First-principles data

Crystal; System; Functional; Remark; Result
amorphous InGaZnO_x (In/Ga/Zn molar ratio 3/2/1); Ga atom (bonded to 4 O at 1.81 to 1.90 Å), pristine, quenched model 2; r²SCAN; "such values missed their lab check; a learned potential made the glass"; "quadrupole coupling C_Q of ⁷¹Ga 17.6 MHz; field-gradient asymmetry η 0.63"
amorphous InGaZnO₄ (a-InGaZnO₄); "O atom (bonded to 1 Ga and 2 Zn; 3.32 Å from the defect) at an O vacancy holding one H (charge +1; as H on metal; the missing O was bonded to 1 In, 2 Ga and 1 Zn; nearest metals Ga at 1.8 Å, Zn at 2.1 Å, In at 2.3 Å, Ga at 2.3 Å and Ga at 3.4 Å)"; LAK on r2SCAN geometries; "such values missed their lab check; a learned potential made the glass"; quadrupole coupling C_Q of ¹⁷O -4.18 MHz
vacancy-compensated Zn-doped wurtzite GaN (Zn on 12.5% of cation sites, vacancies on 4.17% of N sites); unstressed single-domain crystal, disorder represented by a single Ga₄₂Zn₆N₄₆ quasirandom cell; HSE; not checked against measurements; "piezoelectric constant e33 0.77 C/m²; piezoelectric constant e31 -0.42 C/m²; piezoelectric constant e15 -0.29 C/m²; piezoelectric constant e31,f of a clamped film -0.62 C/m²"
an isolated pair of neutral Na and Sr atoms; lowest electronic state found, relative to the separate atoms; scalar-relativistic Hartree-Fock; not checked against measurements; "interaction energy (1.8 Å apart) 7.168 eV; interaction energy (2 Å apart) 4.531 eV; interaction energy (2.2 Å apart) 3.078 eV; interaction energy (2.4 Å apart) 2.186 eV; interaction energy (2.6 Å apart) 1.550 eV; interaction energy (2.8 Å apart) 1.004 eV"
the gas-phase dissociative ionization e⁻ + Mo(PF3)2 → Mo(PF3)⁺ + PF3 + 2 e⁻; -; PBE0-D3(BJ)//ωB97X-D3(BJ); "not checked against measurements; a ground state's spin is unsure"; thermochemical threshold energy at 0 K 7.78 eV
interstitial Ba atom in amorphous hydrogenated silicon carbonitride, a-SiCN:H, containing 39 at.% H; charge state +1, averaged over the lowest-energy site in each cell; r²SCAN; "this method missed its lab check; the glass is a bond-switching model; charge or spin leaves the guest in some cells"; distance from Ba to its nearest atom 2.57 Å
a-SiO₂ with an OH site density of 4.1 sites/nm²; "reaction O-H* + Ru(tmm)(CO)3 → O-Ru(CO)3(tmm·H)* (Ru(tmm)(CO)3 = tricarbonyl(trimethylenemethane)ruthenium) at a full inhibitor layer of 1,3-dimethylimidazol-2-ylidene (bound by IMe + H* → C5H9N2*; 0.7 per nm²), in-plane cell area 1.45 nm², pressure of the gas 10 Pa"; transition-state theory on r2SCAN+rVV10; "not checked against measurements; one patch of a glass that a learned potential made; the slab has a lower form; with estimated vibrations"; "Arrhenius activation energy of the reaction from the adsorbed state (250 °C) 1.16 eV; log10 of the prefactor of the reaction from the adsorbed state in s⁻¹ (250 °C) 12.0; log10 of the rate constant of the reaction from the adsorbed state in s⁻¹ (250 °C) 0.8; log10 of the reverse rate constant in s⁻¹ (250 °C) 3.4; log10 of the forward rate per site in s⁻¹, ignoring the reverse reaction (250 °C) -6.8"
gas-phase dissociative electron attachment e⁻ + GeF4(NMe3) → GeF3(NMe3)⁻ (as loosely held pieces) + F; -; ωB97M-V//ωB97X-D3(BJ); not checked against measurements; thermochemical threshold energy at 0 K 2.11 eV